DFT results

* HfO4V in I4_1md, no. 109: DFT-HSE06 (remark: doubtful) calculated electronic band gap 2.19 eV
* ordered In0.5Al0.5N in R-3m, no. 166, at 2.5 gigapascals: PBEsol on HSE06 bands + SOC electron mobility averaged over all directions at 300 K 1020 cm²/(V s), ab-plane electron mobility μe at T = 300 K 962.7 cm²/(V s), c-axis electron mobility μn (300 K) 1133 cm²/(V s), directionally averaged hole mobility at 300 K 78.06 cm²/(V s), hole mobility within the (001) plane at 300 K 55.10 cm²/(V s), c-axis hole mobility at 300 K 124.0 cm²/(V s)
* LuPd2Sn in Fm-3m, +2.25% shear strain between [001] and [110]: MACE-MPA-0 (machine-learned potential) lowest zone-center optical phonon frequency (negative if imaginary) 70.57 1/cm
* BaZnInSn in R3m: rev-vdW-DF2 density of states within about 0.2 eV of the Fermi energy 0.462 states/eV per atom, average Fermi velocity 5.458 10⁵ m/s
* CaCoCuLa in Amm2, no. 38: DFT-r2SCAN (remark: doubtful) average Fermi velocity 3.033 10⁵ m/s
* NZnZr2 in R3m, no. 160: rSCAN calculated electronic band gap 0.00 eV
* AsCo2LaSi in I4mm, no. 107: mBEEF magnetic moment per atom 0.32 μ_B/atom
* CrNb3V2 in Cmmm, no. 65, ε_biax = +2.4% in the (001) plane: DFT-PBEsol density of states within about 0.2 eV of the Fermi energy 1.464 states/eV per atom, E_strain 12.95 meV per atom, mean in-plane normal stress in the tension-positive convention 5.455 GPa
* Ba2Cd2Cu2S5 in C2/m, no. 12: DFT-HSE06 V/N 23.4 Å^3/atom
* Ca3Se4Sn in P4/mmm, no. 123, ε_biax = -1.6% in the (001) plane: AM05 V/N 25.5 Å^3/atom
* Al2Au2NbV in C2/m, no. 12: DFT-HSE06 magnetic moment per atom 0.34 μ_B/atom
* OsTeTi in F-43m, no. 216: DFT-r2SCAN (remark: without LO-TO splitting) highest-frequency Γ mode without LO–TO splitting 232 1/cm